Simulation summary

With PBEsol, we obtain for Ge (space group Fd$\bar{3}$m) (compressive loading in the [111] direction, uniaxial stress state) a true stress in compression at 17.5% strain of 16.3 GPa and a true stress in compression at 18% strain of 15.3 GPa.
Calculations on the gas-phase reaction WO2I2 → WO2I + I with a collision-limit estimate on r2SCAN-D4//PBE0-D3(BJ) with Lindemann falloff (remark: not checked against measurements) yield a common logarithm of an upper bound to k in s⁻¹ at 300 °C, N$_{2}$ bath gas at 100 Pa of -13.2.